Calculated properties

Q: What does ωB97M-V//ωB97X-D3(BJ) give for the gas-phase dissociative ionization e⁻ + Ta(NMe2)3 → Ta(NMe2)2 + NMe2⁺ (rearranged) + 2 e⁻ (remark: not checked against measurements)?
A: The thermochemical threshold energy at 0 K is 9.43 eV.

Task: estimate the r²SCAN-D4//ωB97X-D3(BJ) result for the gas-phase dissociative ionization e⁻ + MoO2(NMe2)2 → MoO2(NMe2) + NMe2⁺ (rearranged) + 2 e⁻ (remark: not checked against measurements).
Answer: thermochemical threshold energy at 0 K 9.26 eV

Task: estimate the CCSD(T)//ωB97X-D3(BJ) result for the gas-phase ion-pair formation e⁻ + InPhCl2 → InCl2⁻ + Ph⁺ + e⁻ (remark: not checked against measurements).
Answer: thermochemical threshold energy at 0 K 8.06 eV

Task: estimate the B2GP-PLYP-D3(BJ)//ωB97X-D3(BJ) result for the gas-phase ion-pair formation e⁻ + Mg(SiMe3)2 → Mg(SiMe3)⁺ + SiMe3⁻ + e⁻ (remark: not checked against measurements).
Answer: thermochemical threshold energy at 0 K 7.19 eV

Q: What does PBE0-D3(BJ)//ωB97X-D3(BJ) give for the gas-phase ion-pair formation e⁻ + RhCp(vtms)(CO) → RhCp(CO)⁻ + SiMe3(vinyl)⁺ + e⁻ (vtms: vinyltrimethylsilane) (remark: not checked against measurements)?
A: The thermochemical threshold energy at 0 K is 9.52 eV.

Q: What does ωB97M-V//ωB97X-D3(BJ) give for the gas-phase ion-pair formation e⁻ + GaCl2(NiPr2) → GaCl(NiPr2)⁺ + Cl⁻ + e⁻ (remark: not checked against measurements)?
A: The thermochemical threshold energy at 0 K is 7.25 eV.

Task: estimate the PBE0-D3(BJ)//ωB97X-D3(BJ) result for the gas-phase dissociative ionization e⁻ + Mo(C2Me2)(CO)5 → Mo(CO)5⁺ + MeC≡CMe + 2 e⁻ (C2Me2: 2-butyne) (remark: not checked against measurements).
Answer: thermochemical threshold energy at 0 K 9.40 eV

Task: estimate the r²SCAN-D4//ωB97X-D3(BJ) result for the gas-phase dissociative electron attachment e⁻ + Ge(OH)(iPr-amd) → Ge(iPr-amd) + OH⁻ (iPr-amd: N,N'-diisopropylacetamidinato) (remark: not checked against measurements).
Answer: thermochemical threshold energy at 0 K 2.37 eV

Q: What does PBE0-D3(BJ)//ωB97X-D3(BJ) give for the gas-phase ion-pair formation e⁻ + CoH(iPr-amd) → CoH⁻ + iPr-amd⁺ (rearranged) + e⁻ (iPr-amd: N,N'-diisopropylacetamidinato) (remark: not checked against measurements; a ground state's spin is unsure)?
A: The thermochemical threshold energy at 0 K is 8.50 eV.

Task: estimate the PBE0-D3(BJ)//ωB97X-D3(BJ) result for the gas-phase dissociative ionization e⁻ + ScCp2(SH) → ScCp(SH) + Cp⁺ + 2 e⁻ (remark: not checked against measurements).
Answer: thermochemical threshold energy at 0 K 12.52 eV

Task: estimate the CCSD(T)//ωB97X-D3(BJ) result for the gas-phase dissociative ionization e⁻ + MoCp(NH2)2 → MoCp(NH2) + NH2⁺ + 2 e⁻ (remark: not checked against measurements; a ground state's spin is unsure).
Answer: thermochemical threshold energy at 0 K 14.27 eV

Task: estimate the PBE0-D3(BJ)//ωB97X-D3(BJ) result for the Cl⁻ + YCl2·THF channel in gas-phase DEA to the adduct YCl3·THF (thf: tetrahydrofuran) (remark: not checked against measurements).
Answer: thermochemical threshold energy at 0 K 2.08 eV

Q: What does CCSD(T)//ωB97X-D3(BJ) give for the gas-phase dissociative ionization e⁻ + MoCp(NO) → MoCp⁺ + NO + 2 e⁻ (remark: not checked against measurements; some of this molecule's thresholds have a large triples correction; a ground state's spin is unsure)?
A: The thermochemical threshold energy at 0 K is 9.34 eV.

Task: estimate the B2GP-PLYP-D3(BJ)//ωB97X-D3(BJ) result for the gas-phase ion-pair formation e⁻ + YCp2(SH) → YCp(SH)⁺ + Cp⁻ + e⁻ (remark: not checked against measurements).
Answer: thermochemical threshold energy at 0 K 8.43 eV

Q: What does B2GP-PLYP-D3(BJ)//ωB97X-D3(BJ) give for the gas-phase dissociative ionization e⁻ + La(NH2)(NMe2)2 → La(NMe2)2 + NH2⁺ + 2 e⁻ (remark: not checked against measurements)?
A: The thermochemical threshold energy at 0 K is 15.01 eV.

Q: What does r²SCAN-D4//ωB97X-D3(BJ) give for the gas-phase ion-pair formation e⁻ + GeMe3(NiPr2) → GeMe2(NiPr2)⁺ + CH3⁻ + e⁻ (remark: not checked against measurements)?
A: The thermochemical threshold energy at 0 K is 8.62 eV.